Relaxed structures from a DFT study of SiCl4 adsorbed on Si-terminated IrSi(011) (axes b < a < c) precovered with 2.5 CH2CHCH2 per nm²

They can include metastable forms and reference structures, such as a clean host or a free molecule. Learned potentials proposed many of the starting structures, and made any amorphous part.

A slab (C12Cl4H20Ir48Si49), relaxed in rev-vdW-DF2 with the first 48 atoms held:
133
Lattice="13.176 0 0 -5.5698 11.9409 0 0 0 27.5" pbc="T T F"
Si 6.923 2.416 6
Si -0.296 2.818 6
Si 2.237 5.401 6
Si 8.194 5.803 6
Si -2.449 8.386 6
Si 3.507 8.788 6
Si 6.04 11.371 6
Si -1.179 11.774 6
Ir 0.398 0.6 6.788
Ir 4.62 2.107 6.788
Ir 8.888 3.585 6.788
Ir -0.066 5.092 6.788
Ir 4.201 6.571 6.788
Ir 8.423 8.078 6.788
Ir -0.485 9.556 6.788
Ir 3.737 11.063 6.788
Ir 6.696 0.194 7.05
Ir 10.963 1.672 7.05
Ir 2.009 3.179 7.05
Ir 6.277 4.657 7.05
Ir -2.677 6.164 7.05
Ir 1.59 7.643 7.05
Ir 5.812 9.15 7.05
Ir -3.096 10.628 7.05
Si 2.703 0.961 7.837
Si 8.66 1.364 7.837
Si 11.193 3.947 7.837
Si 3.973 4.349 7.837
Si 6.506 6.932 7.837
Si -0.713 7.334 7.837
Si 1.82 9.917 7.837
Si 7.777 10.319 7.837
Si 12.434 0.724 8.916
Si 5.215 1.126 8.916
Si 7.747 3.709 8.916
Si 0.528 4.111 8.916
Si 3.061 6.694 8.916
Si 9.018 7.096 8.916
Si -1.625 9.68 8.916
Si 4.331 10.082 8.916
Ir 10.131 0.415 9.704
Ir 1.222 1.894 9.704
Ir 5.444 3.401 9.704
Ir 9.712 4.879 9.704
Ir 0.758 6.386 9.704
Ir 5.025 7.864 9.704
Ir -3.929 9.371 9.704
Ir 0.339 10.849 9.704
Ir 7.513 1.493 9.922
Ir -1.371 2.955 9.884
Ir 2.827 4.48 9.923
Ir 7.118 5.941 9.885
Ir -1.859 7.464 9.921
Ir 2.432 8.926 9.886
Ir 6.63 10.45 9.922
Ir -2.254 11.911 9.884
Si 3.493 2.266 10.699
Si 9.535 2.629 10.678
Si -1.19 5.249 10.699
Si 4.845 5.617 10.682
Si 7.294 8.238 10.698
Si 0.162 8.6 10.681
Si 2.611 11.22 10.702
Si -4.525 11.587 10.679
Si 0.101 2.013 11.905
Si 6.04 2.413 11.883
Si 8.585 4.992 11.9
Si 1.355 5.402 11.889
Si 3.905 7.982 11.91
Si -3.328 8.388 11.881
Si -0.781 10.967 11.904
Si 5.16 11.369 11.887
Ir 10.934 1.744 12.5
Ir 6.247 4.728 12.499
Ir 1.559 7.715 12.507
Ir -3.124 10.703 12.499
Ir 6.769 0.206 12.57
Ir 8.315 2.741 12.64
Ir 2.084 3.195 12.568
Ir -2.613 6.175 12.555
Ir -1.056 8.716 12.644
Ir 5.889 9.162 12.574
Ir 7.436 11.702 12.642
Ir 4.111 1.227 12.669
Ir -0.578 4.215 12.674
Ir 3.633 5.733 12.65
Ir 7.917 7.201 12.664
Ir 3.23 10.184 12.674
Si 4.38 3.513 13.548
Si 8.189 9.487 13.545
Si 9.065 0.531 13.552
Si 1.82 0.894 13.558
Si 10.306 3.873 13.553
Si -0.326 6.5 13.551
Si 5.63 6.859 13.557
Si 0.936 9.849 13.558
C 6.818 0.166 14.815
C 2.138 3.158 14.811
C -2.594 6.143 14.795
C 5.96 9.117 14.821
H 9.866 6.935 15.049
H 6.107 0.962 15.076
H 1.438 3.962 15.071
H 5.223 9.886 15.088
C 1.626 1.777 15.233
C 10.093 4.755 15.223
C 5.517 7.715 15.248
C 0.754 10.721 15.239
C 8.246 0.517 15.27
C 3.569 3.489 15.268
C -1.174 6.496 15.26
C 7.378 9.509 15.265
H 0.55 1.806 15.473
H 9.018 4.764 15.465
H -0.318 10.737 15.498
H 4.47 7.711 15.583
H 8.294 1.517 15.73
H 3.633 4.485 15.734
H -1.126 7.498 15.717
H 7.409 10.529 15.681
H 3.982 2.743 15.966
H -0.765 5.761 15.971
H 6.141 7.273 16.041
H 7.808 8.811 16.001
H 3.095 11.722 15.975
H 2.172 1.339 16.085
H 10.648 4.331 16.075
H 1.316 10.281 16.078
Cl 2.011 6.992 16.224
Cl 1.055 4.438 18.129
Si 2.051 6.218 18.109
Cl 3.985 5.915 18.675
Cl 1.15 7.511 19.399

A slab (C12Cl4H20Ir48Si49), relaxed in rev-vdW-DF2 with the first 48 atoms held:
133
Lattice="13.176 0 0 -5.5698 11.9409 0 0 0 27.5" pbc="T T F"
Si 6.923 2.416 6
Si -0.296 2.818 6
Si 2.237 5.401 6
Si 8.194 5.803 6
Si -2.449 8.386 6
Si 3.507 8.788 6
Si 6.04 11.371 6
Si -1.179 11.774 6
Ir 0.398 0.6 6.788
Ir 4.62 2.107 6.788
Ir 8.888 3.585 6.788
Ir -0.066 5.092 6.788
Ir 4.201 6.571 6.788
Ir 8.423 8.078 6.788
Ir -0.485 9.556 6.788
Ir 3.737 11.063 6.788
Ir 6.696 0.194 7.05
Ir 10.963 1.672 7.05
Ir 2.009 3.179 7.05
Ir 6.277 4.657 7.05
Ir -2.677 6.164 7.05
Ir 1.59 7.643 7.05
Ir 5.812 9.15 7.05
Ir -3.096 10.628 7.05
Si 2.703 0.961 7.837
Si 8.66 1.364 7.837
Si 11.193 3.947 7.837
Si 3.973 4.349 7.837
Si 6.506 6.932 7.837
Si -0.713 7.334 7.837
Si 1.82 9.917 7.837
Si 7.777 10.319 7.837
Si 12.434 0.724 8.916
Si 5.215 1.126 8.916
Si 7.747 3.709 8.916
Si 0.528 4.111 8.916
Si 3.061 6.694 8.916
Si 9.018 7.096 8.916
Si -1.625 9.68 8.916
Si 4.331 10.082 8.916
Ir 10.131 0.415 9.704
Ir 1.222 1.894 9.704
Ir 5.444 3.401 9.704
Ir 9.712 4.879 9.704
Ir 0.758 6.386 9.704
Ir 5.025 7.864 9.704
Ir -3.929 9.371 9.704
Ir 0.339 10.849 9.704
Ir 7.514 1.494 9.921
Ir -1.371 2.956 9.886
Ir 2.826 4.48 9.922
Ir 7.119 5.941 9.884
Ir -1.86 7.463 9.922
Ir 2.432 8.926 9.884
Ir 6.63 10.45 9.923
Ir -2.255 11.911 9.885
Si 3.491 2.267 10.697
Si 9.535 2.629 10.681
Si -1.193 5.25 10.701
Si 4.847 5.617 10.678
Si 7.296 8.236 10.699
Si 0.162 8.6 10.678
Si 2.613 11.22 10.699
Si -4.528 11.587 10.682
Si 0.101 2.011 11.91
Si 6.044 2.417 11.881
Si 8.591 4.995 11.904
Si 1.356 5.399 11.887
Si 3.904 7.983 11.905
Si -3.333 8.383 11.883
Si -0.788 10.962 11.9
Si 5.158 11.373 11.889
Ir 10.931 1.744 12.508
Ir 6.249 4.731 12.499
Ir 1.56 7.714 12.499
Ir -3.127 10.698 12.499
Ir 6.76 0.204 12.555
Ir 8.317 2.745 12.644
Ir 2.086 3.192 12.573
Ir 3.632 5.731 12.642
Ir -2.604 6.176 12.57
Ir -1.058 8.711 12.639
Ir 5.886 9.164 12.568
Ir 7.435 11.702 12.65
Ir 4.113 1.23 12.664
Ir -0.574 4.213 12.673
Ir 7.914 7.197 12.669
Ir 3.225 10.185 12.674
Si 4.385 3.516 13.544
Si 8.183 9.482 13.548
Si 9.046 0.528 13.551
Si 1.826 0.889 13.557
Si 10.308 3.877 13.559
Si -0.308 6.501 13.551
Si 5.622 6.863 13.557
Si 0.933 9.843 13.553
C 6.778 0.171 14.794
C 2.156 3.147 14.819
C -2.556 6.136 14.815
C 5.94 9.126 14.812
H 6.06 0.963 15.049
H 1.424 3.921 15.087
H 9.91 6.932 15.075
H 5.238 9.929 15.072
C 1.704 1.748 15.246
C 10.126 4.75 15.239
C 5.432 7.744 15.234
C 0.721 10.724 15.223
C 8.197 0.526 15.26
C 3.576 3.53 15.265
C -1.128 6.487 15.269
C 7.371 9.46 15.267
H 9.054 4.767 15.498
H 4.356 7.771 15.478
H -0.355 10.732 15.467
H 0.653 1.749 15.568
H 8.243 1.53 15.715
H 3.612 4.547 15.691
H -1.08 7.488 15.73
H 7.434 10.458 15.729
H 2.318 1.306 16.047
H 4.004 2.824 15.994
H -0.709 5.752 15.975
H 7.785 8.717 15.969
H 3.036 11.734 15.973
H 10.689 4.312 16.078
H 5.981 7.306 16.083
H 1.278 10.3 16.074
Cl 11.381 1.004 16.244
Si 11.455 0.212 18.121
Cl 4.866 10.386 18.148
Cl -5.349 11.818 18.64
Cl 10.604 1.505 19.445

A slab (C12Cl4H20Ir48Si49), relaxed in rev-vdW-DF2 with the first 48 atoms held:
133
Lattice="13.176 0 0 -5.5698 11.9409 0 0 0 27.5" pbc="T T F"
Si 6.923 2.416 6
Si -0.296 2.818 6
Si 2.237 5.401 6
Si 8.194 5.803 6
Si -2.449 8.386 6
Si 3.507 8.788 6
Si 6.04 11.371 6
Si -1.179 11.774 6
Ir 0.398 0.6 6.788
Ir 4.62 2.107 6.788
Ir 8.888 3.585 6.788
Ir -0.066 5.092 6.788
Ir 4.201 6.571 6.788
Ir 8.423 8.078 6.788
Ir -0.485 9.556 6.788
Ir 3.737 11.063 6.788
Ir 6.696 0.194 7.05
Ir 10.963 1.672 7.05
Ir 2.009 3.179 7.05
Ir 6.277 4.657 7.05
Ir -2.677 6.164 7.05
Ir 1.59 7.643 7.05
Ir 5.812 9.15 7.05
Ir -3.096 10.628 7.05
Si 2.703 0.961 7.837
Si 8.66 1.364 7.837
Si 11.193 3.947 7.837
Si 3.973 4.349 7.837
Si 6.506 6.932 7.837
Si -0.713 7.334 7.837
Si 1.82 9.917 7.837
Si 7.777 10.319 7.837
Si 12.434 0.724 8.916
Si 5.215 1.126 8.916
Si 7.747 3.709 8.916
Si 0.528 4.111 8.916
Si 3.061 6.694 8.916
Si 9.018 7.096 8.916
Si -1.625 9.68 8.916
Si 4.331 10.082 8.916
Ir 10.131 0.415 9.704
Ir 1.222 1.894 9.704
Ir 5.444 3.401 9.704
Ir 9.712 4.879 9.704
Ir 0.758 6.386 9.704
Ir 5.025 7.864 9.704
Ir -3.929 9.371 9.704
Ir 0.339 10.849 9.704
Ir 7.513 1.495 9.922
Ir -1.371 2.956 9.884
Ir 2.826 4.479 9.922
Ir 7.119 5.941 9.884
Ir -1.86 7.465 9.923
Ir 2.432 8.926 9.885
Ir 6.631 10.45 9.921
Ir -2.254 11.911 9.886
Si 3.494 2.265 10.701
Si 9.534 2.631 10.68
Si -1.194 5.251 10.701
Si 4.848 5.615 10.678
Si 7.299 8.235 10.698
Si 0.16 8.601 10.681
Si 2.609 11.222 10.696
Si -4.524 11.585 10.682
Si 0.101 2.012 11.905
Si 6.042 2.415 11.886
Si 8.591 4.997 11.905
Si 1.353 5.399 11.884
Si 3.9 7.978 11.901
Si -3.332 8.387 11.888
Si -0.783 10.967 11.909
Si 5.161 11.373 11.882
Ir 10.935 1.747 12.5
Ir 6.247 4.729 12.5
Ir 1.56 7.713 12.499
Ir -3.128 10.699 12.508
Ir 6.771 0.208 12.567
Ir 8.318 2.746 12.643
Ir 2.082 3.192 12.569
Ir 3.628 5.727 12.64
Ir -2.605 6.18 12.571
Ir -1.055 8.716 12.647
Ir 5.878 9.161 12.557
Ir 7.434 11.702 12.645
Ir 4.112 1.229 12.673
Ir -0.576 4.214 12.671
Ir 7.912 7.199 12.672
Ir 3.23 10.185 12.663
Si 9.068 0.531 13.545
Si 1.819 0.894 13.56
Si 4.378 3.516 13.551
Si 10.309 3.878 13.558
Si -0.308 6.501 13.552
Si 5.62 6.859 13.553
Si 8.165 9.484 13.55
Si 0.945 9.844 13.551
C 6.833 0.168 14.811
C 2.13 3.156 14.813
C -2.553 6.14 14.816
C 5.904 9.126 14.798
H 6.114 0.954 15.079
H 1.421 3.955 15.072
H 9.919 6.941 15.079
H 5.188 9.919 15.054
C 1.631 1.772 15.237
C 10.118 4.757 15.235
C 5.413 7.739 15.224
C 0.785 10.718 15.228
C 8.257 0.529 15.265
C 3.558 3.503 15.269
C -1.123 6.48 15.272
C 7.324 9.481 15.263
H 0.558 1.79 15.489
H 9.044 4.779 15.481
H 4.338 7.75 15.469
H -0.285 10.732 15.482
H 8.302 1.536 15.712
H 3.609 4.502 15.732
H -1.069 7.475 15.742
H 7.368 10.485 15.716
H 3.975 2.763 15.972
H -0.706 5.735 15.969
H 7.735 8.752 15.98
H 3.107 11.744 15.981
H 2.19 1.336 16.08
H 10.67 4.317 16.082
H 5.969 7.311 16.074
H 1.349 10.278 16.067
Cl -2.721 10.089 16.357
Cl 4.529 0.376 18.16
Si -1.914 10.473 18.188
Cl -0.51 9.062 18.621
Cl -3.376 10.441 19.605

A slab (C12Cl4H20Ir48Si49), relaxed in rev-vdW-DF2 with the first 48 atoms held:
133
Lattice="13.176 0 0 -5.5698 11.9409 0 0 0 27.5" pbc="T T F"
Si 6.923 2.416 6
Si -0.296 2.818 6
Si 2.237 5.401 6
Si 8.194 5.803 6
Si -2.449 8.386 6
Si 3.507 8.788 6
Si 6.04 11.371 6
Si -1.179 11.774 6
Ir 0.398 0.6 6.788
Ir 4.62 2.107 6.788
Ir 8.888 3.585 6.788
Ir -0.066 5.092 6.788
Ir 4.201 6.571 6.788
Ir 8.423 8.078 6.788
Ir -0.485 9.556 6.788
Ir 3.737 11.063 6.788
Ir 6.696 0.194 7.05
Ir 10.963 1.672 7.05
Ir 2.009 3.179 7.05
Ir 6.277 4.657 7.05
Ir -2.677 6.164 7.05
Ir 1.59 7.643 7.05
Ir 5.812 9.15 7.05
Ir -3.096 10.628 7.05
Si 2.703 0.961 7.837
Si 8.66 1.364 7.837
Si 11.193 3.947 7.837
Si 3.973 4.349 7.837
Si 6.506 6.932 7.837
Si -0.713 7.334 7.837
Si 1.82 9.917 7.837
Si 7.777 10.319 7.837
Si 12.434 0.724 8.916
Si 5.215 1.126 8.916
Si 7.747 3.709 8.916
Si 0.528 4.111 8.916
Si 3.061 6.694 8.916
Si 9.018 7.096 8.916
Si -1.625 9.68 8.916
Si 4.331 10.082 8.916
Ir 10.131 0.415 9.704
Ir 1.222 1.894 9.704
Ir 5.444 3.401 9.704
Ir 9.712 4.879 9.704
Ir 0.758 6.386 9.704
Ir 5.025 7.864 9.704
Ir -3.929 9.371 9.704
Ir 0.339 10.849 9.704
Ir 7.514 1.494 9.921
Ir -1.371 2.956 9.886
Ir 2.826 4.48 9.922
Ir 7.119 5.941 9.884
Ir -1.86 7.463 9.922
Ir 2.432 8.926 9.884
Ir 6.63 10.45 9.923
Ir -2.255 11.911 9.885
Si 3.491 2.267 10.698
Si 9.535 2.63 10.681
Si -1.192 5.25 10.702
Si 4.848 5.617 10.678
Si 7.296 8.236 10.699
Si 0.162 8.6 10.678
Si 2.613 11.22 10.699
Si -4.528 11.587 10.682
Si 0.101 2.012 11.91
Si 6.045 2.417 11.881
Si 8.592 4.996 11.904
Si 1.356 5.399 11.887
Si 3.904 7.983 11.905
Si -3.333 8.383 11.883
Si -0.788 10.962 11.9
Si 5.158 11.373 11.889
Ir 10.932 1.744 12.507
Ir 6.249 4.732 12.499
Ir 1.561 7.714 12.5
Ir -3.126 10.698 12.499
Ir 6.76 0.204 12.555
Ir 8.317 2.745 12.644
Ir 2.086 3.192 12.574
Ir 3.632 5.732 12.642
Ir -2.604 6.176 12.571
Ir -1.058 8.711 12.64
Ir 5.887 9.165 12.568
Ir 4.114 1.23 12.664
Ir -0.573 4.214 12.674
Ir 7.914 7.197 12.669
Ir 3.226 10.185 12.674
Ir 7.436 11.703 12.65
Si 4.385 3.516 13.545
Si 8.184 9.483 13.548
Si 9.047 0.529 13.551
Si 1.827 0.889 13.557
Si 10.309 3.877 13.558
Si -0.308 6.501 13.552
Si 5.623 6.864 13.557
Si 0.933 9.844 13.553
C 6.779 0.172 14.795
C 2.157 3.145 14.821
C -2.555 6.136 14.815
C 5.942 9.126 14.811
H 6.062 0.965 15.049
H 1.419 3.914 15.088
H 9.911 6.931 15.076
H 5.244 9.933 15.072
C 1.715 1.743 15.248
C 10.127 4.749 15.239
C 5.428 7.747 15.232
C 0.721 10.726 15.223
C 8.198 0.526 15.26
C 3.575 3.539 15.265
C -1.127 6.487 15.27
C 7.375 9.454 15.268
H 9.055 4.766 15.498
H 4.351 7.777 15.471
H -0.355 10.734 15.466
H 0.669 1.739 15.586
H 8.246 1.529 15.716
H 3.605 4.56 15.68
H -1.079 7.487 15.731
H 7.44 10.448 15.739
H 2.341 1.301 16.04
H 4.005 2.842 16.002
H -0.708 5.751 15.975
H 7.787 8.704 15.963
H 3.037 11.733 15.972
H 10.69 4.31 16.078
H 5.971 7.308 16.085
H 1.276 10.301 16.075
Cl 11.389 1 16.222
Si 11.413 0.228 18.108
Cl 4.846 10.39 18.124
Cl -5.403 11.865 18.692
Cl 10.504 1.526 19.389

A slab (C12Cl4H20Ir48Si49), relaxed in rev-vdW-DF2 with the first 48 atoms held:
133
Lattice="13.176 0 0 -5.5698 11.9409 0 0 0 27.5" pbc="T T F"
Si 6.923 2.416 6
Si -0.296 2.818 6
Si 2.237 5.401 6
Si 8.194 5.803 6
Si -2.449 8.386 6
Si 3.507 8.788 6
Si 6.04 11.371 6
Si -1.179 11.774 6
Ir 0.398 0.6 6.788
Ir 4.62 2.107 6.788
Ir 8.888 3.585 6.788
Ir -0.066 5.092 6.788
Ir 4.201 6.571 6.788
Ir 8.423 8.078 6.788
Ir -0.485 9.556 6.788
Ir 3.737 11.063 6.788
Ir 6.696 0.194 7.05
Ir 10.963 1.672 7.05
Ir 2.009 3.179 7.05
Ir 6.277 4.657 7.05
Ir -2.677 6.164 7.05
Ir 1.59 7.643 7.05
Ir 5.812 9.15 7.05
Ir -3.096 10.628 7.05
Si 2.703 0.961 7.837
Si 8.66 1.364 7.837
Si 11.193 3.947 7.837
Si 3.973 4.349 7.837
Si 6.506 6.932 7.837
Si -0.713 7.334 7.837
Si 1.82 9.917 7.837
Si 7.777 10.319 7.837
Si 12.434 0.724 8.916
Si 5.215 1.126 8.916
Si 7.747 3.709 8.916
Si 0.528 4.111 8.916
Si 3.061 6.694 8.916
Si 9.018 7.096 8.916
Si -1.625 9.68 8.916
Si 4.331 10.082 8.916
Ir 10.131 0.415 9.704
Ir 1.222 1.894 9.704
Ir 5.444 3.401 9.704
Ir 9.712 4.879 9.704
Ir 0.758 6.386 9.704
Ir 5.025 7.864 9.704
Ir -3.929 9.371 9.704
Ir 0.339 10.849 9.704
Ir 7.514 1.494 9.921
Ir -1.371 2.956 9.886
Ir 2.826 4.48 9.922
Ir 7.119 5.941 9.884
Ir -1.86 7.463 9.922
Ir 2.432 8.926 9.884
Ir 6.63 10.45 9.923
Ir -2.255 11.911 9.885
Si 3.491 2.267 10.698
Si 9.535 2.63 10.681
Si -1.192 5.25 10.702
Si 4.848 5.617 10.678
Si 7.296 8.236 10.699
Si 0.162 8.6 10.678
Si 2.613 11.22 10.699
Si -4.528 11.587 10.682
Si 0.101 2.012 11.91
Si 6.045 2.417 11.881
Si 8.592 4.996 11.904
Si 1.357 5.399 11.887
Si 3.904 7.983 11.905
Si -3.333 8.383 11.883
Si -0.788 10.963 11.9
Si 5.158 11.373 11.889
Ir 10.932 1.744 12.507
Ir 6.249 4.732 12.499
Ir 1.561 7.714 12.5
Ir -3.126 10.699 12.499
Ir 6.76 0.205 12.555
Ir 8.317 2.745 12.644
Ir 2.086 3.192 12.574
Ir 3.633 5.732 12.642
Ir -2.604 6.176 12.57
Ir -1.058 8.712 12.64
Ir 5.887 9.165 12.568
Ir 4.114 1.23 12.664
Ir -0.573 4.214 12.674
Ir 7.914 7.198 12.669
Ir 3.226 10.185 12.674
Ir 7.436 11.703 12.65
Si 4.386 3.517 13.545
Si 8.184 9.483 13.548
Si 9.047 0.529 13.551
Si 1.827 0.889 13.557
Si 10.309 3.878 13.558
Si -0.308 6.501 13.552
Si 5.623 6.864 13.558
Si 0.933 9.844 13.553
C 6.779 0.172 14.795
C 2.157 3.146 14.821
C -2.555 6.137 14.815
C 5.941 9.127 14.811
H 6.063 0.964 15.05
H 1.419 3.914 15.088
H 9.911 6.932 15.076
H 5.241 9.932 15.072
C 1.716 1.743 15.248
C 10.126 4.75 15.239
C 5.43 7.747 15.233
C 0.721 10.726 15.223
C 8.199 0.526 15.26
C 3.574 3.54 15.265
C -1.127 6.487 15.27
C 7.373 9.458 15.268
H 9.054 4.767 15.497
H 4.353 7.775 15.474
H -0.354 10.734 15.467
H 0.67 1.738 15.587
H 8.246 1.529 15.716
H 3.604 4.562 15.678
H -1.079 7.487 15.731
H 7.437 10.454 15.734
H 2.344 1.301 16.039
H 4.005 2.844 16.003
H -0.708 5.75 15.974
H 7.786 8.712 15.966
H 3.039 11.734 15.973
H 10.688 4.311 16.079
H 5.975 7.309 16.085
H 1.278 10.301 16.075
Cl 11.387 1.017 16.225
Si 11.446 0.244 18.11
Cl 4.864 10.415 18.146
Cl -5.36 11.864 18.65
Cl 10.579 1.549 19.412
